DFT results

amorphous InGaZnO4, In atom (bonded to 5 O; 3.45 Å from the defect) at an O vacancy (charge 0; the missing O was bonded to 2 Ga and 1 Zn; nearest metals Ga at 1.4 Å, Ga at 1.5 Å, Zn at 2.8 Å, In at 2.9 Å and In at 3.4 Å)
functional: LAK on r²SCAN geometries
remark: such values missed their lab check, which had only other elements; a learned potential made the glass; includes a lasting rearrangement of the glass
¹¹⁵In nuclear quadrupole coupling constant (C_Q): -129 MHz